First-principles data

Task: estimate the HSE06 result for an isolated sheet of ordered W0.5Mo0.5S2.
Answer: CBM depth below vacuum 4.03 eV